Computed values

We ran BLYP on the (100) surface plane of HfTi₂ (C2/m) (7.3 Å thin film) and found that its D(E) averaged from about 0.2 eV below to about 0.2 eV above E_F is 1.753 states/eV per atom.
When the (0001) surface plane of WPb₂ (P6₂22) (7.6 Å thin film) is calculated with GGA-PBE, the D(E) averaged from about 0.2 eV below to about 0.2 eV above E_F is 1.193 states/eV per atom.
When a thin film exposing the (100) face of SnGe (approx. thickness 11 Å, Ta instead of the outermost Sn) is calculated with GGA-PBEsol, the D(E) averaged from about 0.2 eV below to about 0.2 eV above E_F is 0.485 states/eV per atom.
When 1T-titanium diselenide is calculated with GGA-PBEsol, the D(E) averaged from about 0.2 eV below to about 0.2 eV above E_F is 0.319 states/eV per atom and the average electron speed at the Fermi level is 4.282 10⁵ m/s.
When the (110) surface plane of AlGaAs₂ (P4/mmm) (5.4 Å thin film) is calculated with GGA-PBE (remark: doubtful), the D(E) averaged from about 0.2 eV below to about 0.2 eV above E_F is 0.443 states/eV per atom.
We ran GGA-PBE on the (101) surface plane of NbNiSi (P4₂/mmc) (6.6 Å thin film) and found that its D(E) averaged from about 0.2 eV below to about 0.2 eV above E_F is 1.101 states/eV per atom.
When MoReS₂Se₂ (Cm) is calculated with PBE+D3(BJ), the D(E) averaged from about 0.2 eV below to about 0.2 eV above E_F is 0.428 states/eV per atom.
When WMoGe₂Si₂ (C2/m) is calculated with r²SCAN, the D(E) averaged from about 0.2 eV below to about 0.2 eV above E_F is 0.092 states/eV per atom.
When the (100) surface plane of WMo₃N₂ (Imm2) (6.3 Å thin film) is calculated with r2SCAN+rVV10 (remark: doubtful), the D(E) averaged from about 0.2 eV below to about 0.2 eV above E_F is 0.620 states/eV per atom.
We ran GGA-PBEsol on the (111) surface of Fe (Fm-3m) (7.9 Å film) (remark: doubtful) and found that its D(E) averaged from about 0.2 eV below to about 0.2 eV above E_F is 2.291 states/eV per atom.
When the (111) surface plane of copper (Cu) (10.5 Å thin film) is calculated with GGA-PBE, the D(E) averaged from about 0.2 eV below to about 0.2 eV above E_F is 0.326 states/eV per atom.
When GeSe2 (P-3m1) is calculated with LDA, the D(E) averaged from about 0.2 eV below to about 0.2 eV above E_F is 0.341 states/eV per atom and the average electron speed at the Fermi level is 3.391 10⁵ m/s.
We ran GGA-PBE on the (10-10) surface plane of ZnAl₂ (P-3m1) (12.1 Å thin film) and found that its D(E) averaged from about 0.2 eV below to about 0.2 eV above E_F is 0.349 states/eV per atom.
When the (11-20) surface plane of NbMoN₂ (P-6m2) (5.8 Å thin film) is calculated with GGA-PBE, the D(E) averaged from about 0.2 eV below to about 0.2 eV above E_F is 0.636 states/eV per atom.
When the (010) surface of Co3Al4 (Cm) (6.8 Å film) is calculated with LDA, the D(E) averaged from about 0.2 eV below to about 0.2 eV above E_F is 1.075 states/eV per atom.
We ran r²SCAN on the (010) surface plane of HfZrNbN₃ (Imm2) (9.0 Å thin film) (remark: doubtful) and found that its D(E) averaged from about 0.2 eV below to about 0.2 eV above E_F is 0.301 states/eV per atom.